{"compound": "gaseous Si(CF3)Cl", "system": "name: chloro(trifluoromethyl)silicon", "method": "binary-encounter-Bethe (BEB) theory on G0W0 levels//ωB97X-D3(BJ)", "remark": "not checked against measurements", "electron energy at the peak of the ionization cross section [eV]": 88}
{"compound": "gaseous TeMe(vinyl)", "system": "name: methyl(vinyl)tellurium", "method": "binary-encounter-Bethe (BEB) theory on G0W0 levels//ωB97X-D3(BJ)", "remark": "not checked against measurements", "electron energy at the peak of the ionization cross section [eV]": 62}
{"compound": "gaseous BMeI2", "system": "name: diiodo(methyl)borane", "method": "binary-encounter-Bethe (BEB) theory on G0W0 levels//ωB97X-D3(BJ)", "remark": "not checked against measurements", "electron energy at the peak of the ionization cross section [eV]": 58}
{"compound": "gaseous SbMe2(NCO)", "system": "name: (isocyanato)dimethylantimony", "method": "binary-encounter-Bethe (BEB) theory on G0W0 levels//ωB97X-D3(BJ)", "remark": "not checked against measurements", "electron energy at the peak of the ionization cross section [eV]": 74}
{"compound": "gaseous C2F3Cl", "system": "name: chlorotrifluoroethylene", "method": "binary-encounter-Bethe (BEB) theory on G0W0 levels//ωB97X-D3(BJ)", "remark": "not checked against measurements", "electron energy at the peak of the ionization cross section [eV]": 97}
{"compound": "gaseous GaH2(OMe)", "system": "name: dihydrido(methoxo)gallium", "method": "binary-encounter-Bethe (BEB) theory on G0W0 levels//ωB97X-D3(BJ)", "remark": "not checked against measurements", "electron energy at the peak of the ionization cross section [eV]": 81}
{"compound": "gaseous SiFI", "system": "name: fluoroiodosilylene", "method": "binary-encounter-Bethe (BEB) theory on G0W0 levels//ωB97X-D3(BJ)", "remark": "not checked against measurements", "electron energy at the peak of the ionization cross section [eV]": 62}
{"compound": "gaseous Se(SH)", "system": "name: (sulfanyl)selenium", "method": "binary-encounter-Bethe (BEB) theory on G0W0 levels//ωB97X-D3(BJ)", "remark": "not checked against measurements", "electron energy at the peak of the ionization cross section [eV]": 58}